First-principles data

Formula, Space group, Functional, Free-carrier plasma frequency [eV], RMS Fermi velocity [×10⁵ m/s], Product of electrical resistivity ρ and carrier mean free path λ [×10⁻¹⁶ Ω m²], Lowest plasma frequency ω_p [eV], Maximum Drude plasma frequency [eV], Product of bulk resistivity and mean free path (ρ_0λ) along the optimal axis [×10⁻¹⁶ Ω m²]
PbSn2As2, R-3m, r2SCAN+rVV10, 4.51, 8.92, 23.0, 4.15, 5.15, 18.6